Calculated properties

crystal, system, method, remark, decadic logarithm of the reaction rate constant in cm³ per molecule per second at 100 °C in the high-pressure limit, decadic logarithm of the reaction rate constant in cm³ per molecule per second at 200 °C in the high-pressure limit, decadic logarithm of the reaction rate constant in cm³ per molecule per second at 300 °C in the high-pressure limit, decadic logarithm of the reaction rate constant in cm³ per molecule per second at 400 °C in the high-pressure limit
gas-phase ligand exchange Nb((CH3)3CN)(N(CH3)2)3 + BCl3 → Nb((CH3)3CN)(N(CH3)2)2Cl + BCl2N(CH3)2, -, transition-state theory with Eckart tunneling on r2SCAN-D4//ωB97X-D3(BJ), "not checked against measurements; in ωB97M-V at 300 °C it's limited by collisions, so only an upper bound; overstated, as the saddle lies below the reactants", -9.6, -9.6, -9.5, -9.5
"gas-phase protonolysis of CpTa(CO)4 by HBr, giving TaBr(CO)4 and CpH", -, transition-state theory with Eckart tunneling on ωB97M-V//ωB97X-D3(BJ), this method missed its lab check on rates, -33.5, -29.3, -26.6, -24.6
vapor-phase oxidative addition (OA) step Mo(C6H6)(CO)2 + CH3CH2I → Mo(C2H5)(C6H6)I(CO)2, -, transition-state theory with Eckart tunneling on PW6B95-D3(BJ)//ωB97X-D3(BJ), the same calculation in ωB97M-V missed its lab check on rates; may be far slower at low pressure; backside and radical paths weren't searched, -17.2, -16.8, -16.5, -16.3
Ti(CH3)2Cl2 + Al(CH3)3 → Ti(CH3)3Cl + Al(CH3)2Cl (gas-phase ligand exchange), -, transition-state theory with Eckart tunneling on r2SCAN-D4//ωB97X-D3(BJ), "not checked against measurements; a lower saddle may exist; overstated, as the saddle lies below the reactants", -12.2, -12.7, -13.0, -13.3
gas-phase reaction NH3 + SiCl(OSiH3)3 → HCl + Si(NH2)(OSiH3)3, second reactant: a molecular model of a chloride; surface modeled: silica, transition-state theory with Eckart tunneling on CCSD(T)//ωB97X-D3(BJ), not checked against measurements, -21.4, -19.9, -18.9, -18.1
gas-phase ligand exchange Sb(N(CH3)2)3 + BH3 → SbH(N(CH3)2)2 + BH2N(CH3)2, -, transition-state theory with Eckart tunneling on r2SCAN-D4//ωB97X-D3(BJ), "not checked against measurements; in ωB97M-V at 300 °C it's limited by collisions, so only an upper bound; overstated, as the saddle lies below the reactants", -9.2, -9.2, -9.1, -9.1
gas-phase formation of B(CH3)(NH2)2 and CH4 from B(CH3)2(NH2) and NH3 by protonolysis, -, transition-state theory with Eckart tunneling on ωB97M-V//ωB97X-D3(BJ), this method missed its lab check on rates, -36.6, -31.9, -28.6, -26.2
gas-phase formation of Re(HCOO)F5 and HF from ReF6 and HCOOH by protonolysis, -, transition-state theory with Eckart tunneling on r2SCAN-D4//ωB97X-D3(BJ), the same calculation in ωB97M-V missed its lab check on rates; strong spin-orbit coupling is left out, -20.2, -19.1, -18.4, -17.8
gas-phase formation of W(PH2)Cl4 and HCl from WCl5 and PH3 by protonolysis, -, transition-state theory with Eckart tunneling on r2SCAN-D4//ωB97X-D3(BJ), the same calculation in ωB97M-V missed its lab check on rates; strong spin-orbit coupling is left out, -22.4, -20.5, -19.2, -18.2
gas-phase formation of SiBr(OH)3 and HBr from SiBr2(OH)2 and H2O by protonolysis, -, transition-state theory with Eckart tunneling on r2SCAN-D4//ωB97X-D3(BJ), "the same calculation in ωB97M-V missed its lab check on rates; part of the path wasn't followed, so the barrier may be higher", -20.7, -19.4, -18.5, -17.9
the gas-phase abstraction Ta(CH3)3Cl2 + OH → Ta(CH2)(CH3)2Cl2 + H2O, -, transition-state theory with Eckart tunneling on r2SCAN-D4//ωB97X-D3(BJ), "not checked against measurements; overstated, as the saddle lies below the reactants; the pair may be trapped as a complex", -9.3, -9.2, -9.2, -9.4
MoH3Cl2 + SiH4 → MoH4Cl + SiH3Cl (gas-phase ligand exchange), -, transition-state theory with Eckart tunneling on PBE0-D3(BJ)//ωB97X-D3(BJ), not checked against measurements; a lower saddle may exist, -20.9, -19.3, -18.2, -17.4
gas-phase ligand exchange ScCl3 + Si(CH3)3(N(CH3)2) → Sc(N(CH3)2)Cl2 + SiCl(CH3)3, -, transition-state theory with Eckart tunneling on PBE0-D3(BJ)//ωB97X-D3(BJ), "not checked against measurements; overstated, as the saddle lies below the reactants; the pair may be trapped as a complex", -17.4, -17.1, -16.9, -16.8
the gas-phase protolysis Ta(OH)3Br2 + H2O → Ta(OH)4Br + HBr, -, transition-state theory with Eckart tunneling on r2SCAN-D4//ωB97X-D3(BJ), "the same calculation in ωB97M-V missed its lab check on rates; overstated, as the saddle lies below the reactants", -12.2, -12.6, -12.9, -13.0
the gas-phase oxidative addition Pt(CH3)2(CO) + SiH2Cl2 → Pt(SiH2Cl)(CH3)2Cl(CO), -, transition-state theory with Eckart tunneling on PW6B95-D3(BJ)//ωB97X-D3(BJ), "the same calculation in ωB97M-V missed its lab check on rates; overstated, as the saddle lies below the reactants; may be far slower at low pressure", -13.3, -13.8, -14.1, -14.3
vapor-phase oxidative addition (OA) step PtCl2(CO)2 + GeH4 → PtH(GeH3)Cl2(CO)2, -, transition-state theory with Eckart tunneling on r2SCAN-D4//ωB97X-D3(BJ), the same calculation in ωB97M-V missed its lab check on rates; may be far slower at low pressure, -25.8, -23.1, -21.3, -20.0
the gas-phase oxidative addition Ni(CO)3 + H2S → NiH(SH)(CO)3, -, transition-state theory with Eckart tunneling on PW6B95-D3(BJ)//ωB97X-D3(BJ), the same calculation in ωB97M-V missed its lab check on rates; may be far slower at low pressure, -27.2, -24.1, -22.1, -20.7
vapor-phase oxidative addition (OA) step W(CO)5 + H2S → WH(SH)(CO)5, -, transition-state theory with Eckart tunneling on PW6B95-D3(BJ)//ωB97X-D3(BJ), "the same calculation in ωB97M-V missed its lab check on rates; overstated, as the saddle lies below the reactants; may be far slower at low pressure", -10.8, -11.2, -11.5, -11.6
gas-phase formation of Ta(CH3O)3Cl2 and HCl from Ta(CH3O)2Cl3 and CH3OH by protonolysis, -, transition-state theory with Eckart tunneling on PW6B95-D3(BJ)//ωB97X-D3(BJ), "the same calculation in ωB97M-V missed its lab check on rates; overstated, as the saddle lies below the reactants", -14.5, -14.5, -14.4, -14.3
Sn(CH3)4 + SiCl(CH3)3 → Sn(CH3)3Cl + Si(CH3)4 (gas-phase ligand exchange), -, transition-state theory with Eckart tunneling on PW6B95-D3(BJ)//ωB97X-D3(BJ), not checked against measurements, -42.0, -36.3, -32.6, -29.9
gas-phase reaction Ir(Me-amd)(CO)2 + SiH2Cl2 → Ir(Me-amd)(SiH2Cl)Cl(CO)2, "Me-amd: N,N'-dimethylacetamidinate", transition-state theory with Eckart tunneling on ωB97M-V//ωB97X-D3(BJ), this method missed its lab check on rates; may be far slower at low pressure, -25.8, -23.7, -22.3, -21.3
the gas-phase protolysis Nb(NH2)F4 + NH3 → Nb(NH2)2F3 + HF, -, transition-state theory with Eckart tunneling on CCSD(T)//ωB97X-D3(BJ), "the same calculation in ωB97M-V missed its lab check on rates; its basis overbinds saddles with such heavy atoms, so the barrier is probably too low", -21.0, -19.3, -18.2, -17.4
the gas-phase protolysis SnCl4 + HN(CH3)2 → Sn(N(CH3)2)Cl3 + HCl, -, transition-state theory with Eckart tunneling on CCSD(T)//ωB97X-D3(BJ), "the same calculation in ωB97M-V missed its lab check on rates; its basis overbinds saddles with such heavy atoms, so the barrier is probably too low", -18.7, -17.8, -17.2, -16.8
vapor-phase oxidative addition (OA) step Rh(CH2CHCH2)(CO)2 + H2S → RhH(CH2CHCH2)(SH)(CO)2, -, transition-state theory with Eckart tunneling on PW6B95-D3(BJ)//ωB97X-D3(BJ), the same calculation in ωB97M-V missed its lab check on rates; may be far slower at low pressure, -23.7, -21.6, -20.1, -19.1